Formula	Space group	System	Functional	Remark	Result
Cu2LiBa	R3m	-	PBEsol	-	formation energy 0.05 eV per atom
Nb2KRbO6	I4mm	-	PBEsol	doubtful: the cell and its end members may not have kept one structure	energy of mixing from KNbO3 and RbNbO3 in the P4mm structure 3.838 meV/atom
NbTaP2	Pmm2	-1.5% (010) biaxial strain	HSE12s	-	volume 15.3 Å³ per atom
SnInAgTe4	I-4	-	LDA	-	volume 32.1 Å³ per atom